Calculated properties

formula  space group  case  experimental value  theory  remark  result
Ga₉Hf₂Sc  No. 123  -  -  DFT-PBEsol  -  D(E) averaged from about 0.4 eV below to about 0.4 eV above E_F 0.333 states/eV per atom
Hf₄ScN₅  No. 166  V_N⁰ center (site 2 of 3), 30-atom cell, from the pure elements  -  r2SCAN+D3(BJ)-ATM+SOC  doubtful: it includes the strain energy of another functional's geometry  ΔE_f 3.72 eV
Cu₃Sr  -  (11-20)-oriented slab, about 10 Å thick, with Au for the outermost Cu  -  DFT (r2SCAN)  -  workfunction 3.37 eV
Sr2LuNbO6  P21/c  (010) surface, 5.8 Å film  -  hybrid DFT (HSE06)  -  specific surface energy 1.04 J/m2
isokite (MgCaPO₄F)  -  -  -  DFT-PBEsol  -  theoretical maximum gap around the Fermi energy 5.710 eV; theoretical HOMO-LUMO gap 5.710 eV
PtMo₂Ti₃  No. 123  Hᵢ⁰ center, 24-atom cell  -  DFT (r2SCAN)  -  D(E) averaged from about 0.4 eV below to about 0.4 eV above E_F 0.866 states/eV per atom
CuFe₂Zr₃  No. 123  -  -  DFT-PBEsol  -  volume 15.8 A^3/atom
NbZr₄C₅  No. 166  -  -  DFT-PBEsol  -  bulk modulus 252 GPa
reidite (ZrSiO4)  I41/a  Fe substituting for Si, 1 in 8  -  N12  doubtful: the moment doesn't fit the electron count, so bands are partly filled on this k-mesh  total spin moment m_s of the cell 1.105 Bohr magnetons; largest single-site spin moment (m_max) 0.875 Bohr magnetons
TiCoAl  P63/mmc  (10-10) surface, 10.8 Å film  -  DFT (r2SCAN)  -  workfunction 3.39 eV
YB₆  No. 221  Pd_Y center, 1 in 4  -  MACE-MPA-0 (machine-learned potential)  -  ΔE_sub 4.43 eV
Sr2ZrTaO6  Fm-3m  -  -  MACE-MPA-0 (machine-learned potential)  -  polycrystalline Poisson's ratio ν (Hill average) 0.306; longitudinal acoustic velocity (polycrystalline average) 6.286 km/s; S-wave velocity of the polycrystalline material 3.326 km/s; elastic-constant Debye temperature T_D 459.2 K
In₂Au₅Sb₂ (0001) surface  No. 164  13.6 Å film  -  DFT (r2SCAN)  doubtful  D(E) averaged from about 0.2 eV below to about 0.2 eV above E_F 0.478 states/eV per atom
Cu₅Ag₂  No. 166  -  -  PET-OMat-S (machine-learned potential)  -  E_form 0.09 eV/atom
Sn₅Ag  No. 69  Cd_Ag center, 1 in 4  -  rev-vdW-DF2  -  D(E) averaged from about 0.4 eV below to about 0.4 eV above E_F 0.460 states/eV per atom
Fe3PtNi2  P4/mmm  (110) surface, 3.6 Å film  -  DFT (r2SCAN)  -  nearest-neighbor distance averaged over all atoms 2.460 Å; z_max − z_min of the slab's atomic positions 2.058 Å; shortest interatomic distance d_min 2.409 Å
AgCo₄Hf  No. 216  -  -  r2SCAN+rVV10  -  D(E) averaged from about 0.4 eV below to about 0.4 eV above E_F 0.924 states/eV per atom; spin polarisation of the electronic states near the Fermi level -55.81 %; largest single-site spin moment (m_max) 1.762 Bohr magnetons
ScSi₂NbO₈  No. 82  Fᵢ⁰ center, 48-atom cell, from the pure elements  -  hybrid DFT (HSE06)  doubtful: it includes the strain energy of another functional's geometry  ΔE_f 2.33 eV
Al₂Pt₉Mg  No. 123  V_Al⁰ center, 48-atom cell  -  DFT-PBEsol  -  D(E) averaged from about 0.4 eV below to about 0.4 eV above E_F 0.681 states/eV per atom
BaCdBiF  -  (100) film, about 9 Å thick (on the ordered crystal's own axes), with As for the outermost Bi  -  hybrid DFT (HSE06)  -  E_vac − E_CBM 1.84 eV
Nb₂CN  No. 36  -  -  r2SCAN+SOC  -  D(E) averaged from about 0.4 eV below to about 0.4 eV above E_F 0.508 states/eV per atom
PtTi₂ScN  No. 140  -  -  DFT (r2SCAN)  -  theoretical energy gap 0.00 eV
Pt₄HfSe₁₀  No. 164  V_Se⁰ center (site 3 of 5), 45-atom cell, from the pure elements  -  HSE06+D3(BJ)  doubtful: it includes the strain energy of another functional's geometry  ΔE_f 2.50 eV
TiLa₃Sb₅  No. 193  As_Sb center (8-fold site), 1 in 20  -  DFT-PBEsol  -  ΔE_sub -0.14 eV
CaRe2O8  C2/m  -  -  r2SCAN+rVV10  -  theoretical energy gap 4.38 eV
BeCdSSe  P3m1  neutral Cd vacancy, 36-atom cell  -  hybrid DFT (HSE06)  -  theoretical HOMO-LUMO gap 0.000 eV
OsTiSr₂O₆  No. 225  V_Sr⁰ center, 40-atom cell  -  HSE03  doubtful: the run may have ended in a false, metastable or unconverged electronic or spin state  D(E) averaged from about 0.4 eV below to about 0.4 eV above E_F 0.430 states/eV per atom
cubic TiSrO₃  -  -  band gap = 3.2 eV (298 K)  RS-DDH  -  theoretical maximum gap around the Fermi energy 3.497 eV; theoretical HOMO-LUMO gap 3.497 eV
WVTi₃C₅  No. 160  Vac_Ti⁰ center (site 3 of 3), 40-atom cell  -  DFT-PBEsol  doubtful: the average over energy may be far from the value at the Fermi level itself, and can even change the other way  D(E) averaged from about 0.4 eV below to about 0.4 eV above E_F 0.346 states/eV per atom
Al₄Pt₃Sr₂Ge  No. 115  -  -  DFT (r2SCAN)  -  D(E) averaged from about 0.4 eV below to about 0.4 eV above E_F 0.459 states/eV per atom
Au₂Y₂Si₃  No. 11  V_Si⁰ center (6-fold site), 28-atom cell  -  vdW-DF2  -  D(E) averaged from about 0.4 eV below to about 0.4 eV above E_F 0.315 states/eV per atom
Cu₂RhMg₃  No. 164  -  -  DFT (r2SCAN)  -  unit-cell parameter a 4.387 Å; unit-cell edge length c 5.396 Å; theoretical density 5.593 g/cm³; nearest-neighbor distance averaged over all atoms 2.659 Å; shortest interatomic distance d_min 2.641 Å